Simulation summary

Calculations on Cr on Cu's site in Cu2Al2Te3Se [C2] (in the growth that favours it most) with r2SCAN+rVV10 with HSE06 band edges yield a formation energy with Fermi level in mid gap of 1.38 eV.

Calculations on the (11-20) surface of wurtzite InAs [P63mc] (ending in InAs over InAs) with r2SCAN+rVV10 yield an outer atoms move out from slab middle (In) of -0.49 Å and an outer atoms move out from slab middle (As) of 0.24 Å.

Calculations on the (010) surface of MoTe2O7 [P21/c] (ending in O over O, Te, O and MoO, from the bulk band edges) with r2SCAN yield an electron affinity of 4.82 eV.

Calculations on a N antisite on the Zn site in Ca2N2Zn [I4/mmm] with HSE06 yield a transition level above valence band (+3/+1) of 0.42 eV and a transition level below conduction band (+3/+1) of 1.23 eV.